SevenNet-0 (machine-learned potential) predicts that Mg₅Zn₂O₇ [I4/mmm] has a formation energy of -2.34 eV atom⁻¹.
SevenNet-l3i5 (machine-learned potential) gives MoMnB₈ [P2/m] a lowest ω_opt(Γ) (< 0 if imaginary) of 132.3 cm^-1.